Computed values

Calculations on a Cl atom (in C3H7Cl2HfO; bonded to Hf; accepting an H bond from O; one of 2 alike) of the adsorbed product of the step O-HfCl3* + iPrOH → O-HfCl2(OiPr)* + HCl (earlier: HfCl4 binds at O-H and loses Cl as HCl) on OH-terminated α-cristobalite SiO₂(101) bearing 4.9 single Si–OH groups per square nanometer (coverage 0.61 × 10¹⁴ cm⁻²) with r²SCAN+rVV10 (remark: the product may have lower forms) yield a bond distance R(Cl–Hf) of 2.40 Å, a H···acceptor distance of the hydrogen bond accepted from O of 2.19 Å and a z − z(top heavy atom of the adsorbate-free surface) of 1.6 Å.